NiCu16ZnGe6 (Pm), (101) surface, no spin
functional: r²SCAN
surface energy γ: 1.15 J m-2

In3Cu7Pd8(100) slab (Cmmm)
functional: r2SCAN+rVV10
surface energy γ: 1.73 J m-2

hexaindium heptasulfide (In6S7) (P21/m), (001) surface
functional: r²SCAN
remark: may be polar
surface energy γ: 0.36 J m-2

ZnBa2S3(111) slab (Pnma)
functional: r²SCAN
surface energy γ: 0.57 J m-2

CsGaNH2F3(210) slab (P212121)
functional: r²SCAN
surface energy γ: 0.15 J m-2

Be6Ni5(121) slab (Immm), non-spin-polarized
functional: r²SCAN
surface energy γ: 2.41 J m-2

La3As5O12(11-20) slab (R3)
functional: r²SCAN
remark: perhaps lowered by a distortion
surface energy γ: 0.55 J m-2

PtNi4B3(112) slab (I4/mcm), non-spin-polarized
functional: r²SCAN
surface energy γ: 1.56 J m-2

Hf16PtMg15N32(100) slab (P-4m2)
functional: r²SCAN
surface energy γ: 1.40 J m-2

Al2PtOsY2(121) slab (Pmc21)
functional: r²SCAN
surface energy γ: 1.49 J m-2

P4O6 (P21/m), (001) surface
functional: r2SCAN+rVV10
surface energy γ: 0.11 J m-2

CaSrBa2NaB3N6(010) slab (C2/m)
functional: r²SCAN
remark: may be polar
surface energy γ: 1.16 J m-2

In3ScP4(11-20) slab (P63mc)
functional: r2SCAN+rVV10
surface energy γ: 0.78 J m-2

thallium metavanadate (TlVO3) (Pbcm), (100) surface
functional: r2SCAN+rVV10
surface energy γ: 0.39 J m-2

SrLaAlGeO6 (F-43m), (211) surface
functional: r²SCAN
remark: may be polar
surface energy γ: 2.43 J m-2

PdOsRe3Ti5(112) slab (Pm)
functional: r²SCAN
surface energy γ: 2.90 J m-2

Pt4KGe12(310) slab (Im-3)
functional: r²SCAN
surface energy γ: 0.83 J m-2

Pa2CaCO4(10-14) slab (R-3m)
functional: r²SCAN
surface energy γ: 0.87 J m-2

PdMgTeO6(0001) slab (P312)
functional: r²SCAN
surface energy γ: 0.71 J m-2

MgZnSnO4 (P4122), (103) surface
functional: r²SCAN
remark: may be polar
surface energy γ: 1.59 J m-2

HgSc2B3(0001) slab (R-3m)
functional: r²SCAN
surface energy γ: 0.72 J m-2

V3AlMg2Ag2O12(010) slab (Cc)
functional: GGA-PBEsol
surface energy γ: 0.63 J m-2

scandium oxyorthosilicate (Sc2SiO5) (C2/c), (111) surface
functional: r²SCAN
surface energy γ: 1.36 J m-2

CoLaGe(100) slab (P213), non-spin-polarized
functional: r²SCAN
surface energy γ: 1.19 J m-2